Computed values

DFT (r2SCAN) predicts that lanthanum bismuth arsenide (La$_{2}$BiAs) (R-3m) has a formation energy of -1.57 eV per atom.
DFT (PBEsol) gives cadmium zinc sulfide (CdZn$_{5}$S$_{6}$) (R3m) a formation energy of -0.78 eV per atom.
DFT (r2SCAN) predicts that hafnium tantalum aluminum carbide (Hf$_{2}$TaAlC$_{4}$) (Pmmm) has a formation energy of -0.65 eV per atom.
DFT (LDA) predicts that Pd9Ag2Au (P-3m1) (remark: doubtful: it includes the strain energy of another functional's geometry) has a formation energy of -0.01 eV per atom.
SevenNet-0 (machine-learned potential) gives magnesium zinc oxide (Mg$_{3}$ZnO) (Pm-3m) a formation energy of -0.84 eV per atom.
DFT (r2SCAN) predicts that platinum germanide (Pt$_{3}$Ge) (I4/mcm) has a formation energy of -0.31 eV per atom.
AM05 gives barium gold phosphide (BaAu$_{2}$P$_{4}$) (Fddd) (remark: doubtful: it includes the strain energy of another functional's geometry) a formation energy of -0.48 eV per atom.
r2SCAN+D4 predicts that Al$_{6}$PAs$_{2}$Sb$_{3}$ (P3m1) has a formation energy of -0.39 eV per atom.